SiH2I2(ad) → SiH2I(ad) + I(ad) on Ni-terminated δ-Ni2Si(100) (axis lengths b < a < c) with Ni precoverage 22.9 nm⁻², surface cell area 1.05 nm²
functional: rev-vdW-DF2
remark: this method missed its lab check on clean surfaces' barriers; it may split as it lands; the saddle is mainly another motion than the bond's breaking; further bonds break past the saddle
activation barrier from the adsorbed reactant: 0.05 eV

otherwise Cl-covered Ge(001)-2×1, reaction SnH4(g) → SnH3* + H* (dissociative adsorption) at the two atoms of one dimer (bare Ge and bare Ge), 2.56 nm² cell
functional: transition-state theory on HSE06-D3(BJ)//r²SCAN+rVV10
remark: r2SCAN+rVV10 missed its lab check on barriers
log10 of the rate constant of crossing the barrier in s⁻¹ (from the adsorbed state, 300 °C): 10.3
log10 of the rate constant of crossing the barrier in s⁻¹ (from the adsorbed state, 400 °C): 10.6
log10 of the rate constant of crossing the barrier in s⁻¹ (from the adsorbed state, 500 °C): 10.8

alpha-Al2O3, Ru_{Al}, charge +1, spin 1, about C1 symmetry, nucleus: Al with 6 O at 1.83 to 2.00 Å, 2.85 Å from the atom with the most spin
functional: PBEsol on HSE06 geometries
quadrupole coupling eQVzz/h of ²⁷Al: -2.28 MHz
net spin on the atom (in its Voronoi cell): 0.003 electrons

saddle point for O migration into the Ni/Si-terminated (010) surface of NiSi, b < a < c setting, 1.7 O/nm², between the most stable site within 2.15 Å of the surface and that 2.15–4.3 Å deep
functional: rev-vdW-DF2
remark: rough, as the saddle is mainly a motion of other atoms; the saddle leads to a state with a displaced host atom
vibrational frequency of O in the fixed host (lower of two modes across the path): 400 cm⁻¹
vibrational frequency of O in the fixed host (higher of two modes across the path): 547 cm⁻¹

reaction IrO(Cp)* → IrO* + (Cp)* on Ir(211)
functional: harmonic transition-state theory on optB88-vdW//rev-vdW-DF2
remark: the same calculation in rev-vdW-DF2 missed its lab check on barriers; an adsorbate's ring lies on the surface, and has nearly left its metal; no saddle, as the path falls straight to the products
log10 of the forward rate constant in s⁻¹ (200 °C): 13.0
log10 of the forward rate constant in s⁻¹ (300 °C): 13.1
log10 of the forward rate constant in s⁻¹ (400 °C): 13.1

NiSi2 (Fm-3m), Cu migration by the vacancy mechanism, on Si's site, paired with a vacancy of Si
functional: optB86b-vdW on r²SCAN geometries
remark: not checked against measurements; activation energies built on it missed their lab check
migration barrier (in all three dimensions): 1.37 eV
top of the highest hop in which the guest moves (above the lowest guest-vacancy pair): 1.37 eV

SrO (Fm-3m), cleavage on the (111) plane, cut between atomic planes 1.49 Å apart, with Sr outermost on one side and O on the other
functional: r²SCAN
remark: not checked against measurements; may depend on the slab's thickness
relaxed work of separation (both faces together, in the 1×1 cell): 6.88 J/m²
rigid work of separation (both faces together, unrelaxed): 7.90 J/m²
rigid work of separation per broken bond: 1.89 eV

amorphous gallium-zinc oxide (1:1 Ga:Zn), Zn atom (bonded to 4 O; 3.64 Å from the defect) at an O vacancy (charge 0; the missing O was bonded to 2 Ga and 1 Zn; nearest metals Ga at 1.2 Å, Ga at 1.7 Å, Zn at 2.7 Å, Ga at 3.1 Å and Zn at 3.3 Å)
functional: r²SCAN
remark: not checked against measurements; a learned potential made the glass; with the core hole its sign may differ
initial-state Zn 1s binding-energy shift (relative to its element's mean in the defect-free film): 0.07 eV
initial-state Zn 1s binding-energy shift (relative to the same atom without the defect): -0.08 eV